{"compound": "orthorhombic GaAlNP", "space_group": "Pmm2", "system": "+1% biaxial strain in the (010) plane, other dimensions held", "method": "PBE", "average nearest-neighbor distance [Å]": 2.101, "minimum first-shell distance around N [Å]": 1.997, "distance from N to its farthest first-shell neighbor [Å]": 2.102}
{"compound": "tetragonal In₂PAs", "space_group": "P4̄m2", "system": "+1.6% biaxial strain in the (110) plane, other dimensions held", "method": "PBEsol", "average nearest-neighbor distance [Å]": 2.599, "minimum first-shell distance around As [Å]": 2.642, "distance from As to its farthest first-shell neighbor [Å]": 2.642}